Crystal & Symmetry & System & Theory & Remark & Result \\
\hline
gaseous BaI2⁺ & - & doublet, rearranged, cation of: barium diiodide & ωB97X-D3(BJ) & - & harmonic frequency 1 of 3 (lowest to highest) 115 1/cm; harmonic frequency 2 of 3 (lowest to highest) 129 1/cm; harmonic frequency 3 of 3 (lowest to highest) 185 1/cm \\
tetragonal germania & - & Al-vacancy pair (Al$_{Ge}$–V$_{O}$), q = +1 & DFT-r2SCAN & - & Q_Ge (Bader, single atom at r = 3.0 Å from the defect centre) 2.50 e; q$_{Bader}$(O) averaged over 2 atoms 3.5 Å from the defect center -1.27 e; Q_Ge (Bader, single atom at r = 3.6 Å from the defect centre) 2.59 e; Q_O (Bader, single atom at r = 3.7 Å from the defect centre) -1.27 e; Q_O (Bader, single atom at r = 4.2 Å from the defect centre) -1.30 e; Q_O (Bader, single atom at r = 4.7 Å from the defect centre) -1.31 e \\
oxidation of the Ge–H bond in the Ge cluster model GeH(GeH$_3$)F-H by peracetic acid in aqueous solution & - & extra explicit H2O: 3, etchant: 1 mol/L, reaction type: multistep oxidation & ωB97M-V/C-PCM//B3LYP-D4 & this method missed its lab check; probably too high, as this functional overestimates saddles with a long O-O bond & Gibbs energy of the second transition state relative to the separated reactants (Ge-O forms, H-O forms, Ge-H breaks and O-O breaks, 25 °C) 135.5 kJ/mol \\
α-germanium & - & - & DFT-r2SCAN & - & diagonal element of the isotropic on-site force-constant matrix of Ge 11.7 eV/Å² \\
surface dissociation step CH$_3$CH(CH$_2$)NC(CH$_3$)NCH(CH$_3$)CH$_3$* + * → CH$_3$CH(CH)NC(CH$_3$)NCH(CH$_3$)CH$_3$* + H* on Al/Co-terminated CoAl(110) & - & - & RPBE//rev-vdW-DF2 & the program warned about an electronic state & activation barrier relative to the adsorbed reactant 0.43 eV \\
gas-phase reaction Ti(OMe)4 + H2 → TiH(OMe)3 + MeOH & - & - & transition-state theory on ωB97M(2)//PBE0-D3(BJ) & not checked against measurements & log10(k$_{obs}$/s⁻¹) under pseudo-first-order conditions, 100 Pa co-reactant, 200 °C -11.8; log10(k$_{obs}$/s⁻¹) under pseudo-first-order conditions, 100 Pa co-reactant, 300 °C -9.1; log10(k$_{obs}$/s⁻¹) under pseudo-first-order conditions, 100 Pa co-reactant, 400 °C -7.1 \\
polar orthorhombic hafnia & Pca2$_1$, no. 29 & C-Si pair (C$_{O}$–Si$_{Hf}$), energetically preferred configuration in each charge state & DFT-r2SCAN & not checked against measurements & (1+/2-) level relative to the valence band maximum 2.77 eV; dε(+1/-2)/dP, referenced to the VBM 12 meV/GPa; ∂(E$_{CBM}$ − ε(+1/-2))/∂P -1 meV/GPa \\
Al6Re & Cmcm & randomly placed Re atoms on Al sites, 6.1 per 100 lattice sites, or 7% of the Al sites & r2SCAN on PBEsol geometries & the perfect host distorts too; many defects may have changed form on relaxing & N(E$_F$) 0.29 states/(eV atom) \\